[r2SCAN] BiTaOF6 [P21]: density = 5.99 g/cm³, energy above competing phases = 24 meV/atom, cohesive energy = 5.08 eV/atom
[r²SCAN+rVV10] HgBaSbF [P4/nmm]: density = 7.87 g/cm³, energy above competing phases = 7 meV/atom, cohesive energy = 3.58 eV/atom, states at Fermi level = 0.14 per eV per atom
[optB86b-vdW] CuNa2P [Cmcm]: density = 3.01 g/cm³, energy above competing phases = -40 meV/atom
[r²SCAN+rVV10] potassium hydroxide (KOH) [Cmc2_1]: density = 2.35 g/cm³, energy above competing phases = -185 meV/atom, cohesive energy = 3.52 eV/atom [measured: KOH (P21/m): cohesive energy 980.82 kJ/mol (298 K); KOH (α, P21/m): density 2.12 g/cm³ (298 K)]
[PBEsol] gallium arsenate (GaAsO4) [I-4]: density = 3.55 g/cm³ [measured: GaAsO4 (hexagonal, P3121): density 4.2 g/cm³]
[r2SCAN] InTl2Hg4 [R-3m]: density = 11.25 g/cm³, cohesive energy = 1.16 eV/atom, states at Fermi level = 0.414 per eV per atom
[r2SCAN] Pt2Ti [Immm]: density = 15.90 g/cm³, energy above competing phases = 43 meV/atom, cohesive energy = 6.29 eV/atom, states at Fermi level = 0.57 per eV per atom
[r²SCAN+U] CoTlO2 [R-3m]: density = 10.19 g/cm³, energy above competing phases = 239 meV/atom, states at Fermi level = 0.14 per eV per atom
[r²SCAN+rVV10] β-PtO2 [Pnnm]: density = 11.84 g/cm³, energy above competing phases = -169 meV/atom, cohesive energy = 4.61 eV/atom [measured: PtO2 (P-3m1): density 10.2 g/cm³]
[r²SCAN+rVV10] NiLi2P2 [Cmcm]: density = 2.58 g/cm³, energy above competing phases = 199 meV/atom, cohesive energy = 3.53 eV/atom
[r2SCAN] ScAlB4 [P6/mmm]: density = 3.48 g/cm³, energy above competing phases = 55 meV/atom, cohesive energy = 5.88 eV/atom, states at Fermi level = 0.18 per eV per atom
[r²SCAN+rVV10] GaAg3Te2I2 [P-4m2]: density = 5.81 g/cm³, energy above competing phases = 34 meV/atom, cohesive energy = 2.81 eV/atom
[r2SCAN] GaLaSe2 [R-3m]: density = 5.12 g/cm³, energy above competing phases = 194 meV/atom, cohesive energy = 4.40 eV/atom
[r²SCAN+rVV10] cesium telluride (Cs2Te) [Pnma]: density = 4.48 g/cm³, energy above competing phases = -163 meV/atom, cohesive energy = 2.61 eV/atom [measured: density 4.3 g/cm³ (pycnometric)]
[r2SCAN] MgAuIn [P-62m]: density = 9.12 g/cm³, energy above competing phases = 69 meV/atom, cohesive energy = 2.91 eV/atom, states at Fermi level = 0.37 per eV per atom
[r²SCAN+rVV10] antimony telluroiodide (SbTeI) [Pnma]: density = 5.86 g/cm³, energy above competing phases = -26 meV/atom, cohesive energy = 2.51 eV/atom [measured: density 5.96 g/cm³ (298 K, X-ray)]